When Ga2AlTe4 [Aem2] is calculated with DFT-r2SCAN (remark: doubtful: it includes the strain energy of another functional's geometry), the energy difference ΔE with respect to the I-42m ordered configuration is 21.50 meV/atom.